Task: estimate the a fit to the RPA's screening (on r²SCAN's bands) result for Ag2MgI4 (I-42m).
Answer: range-separation parameter 1.14 Å⁻¹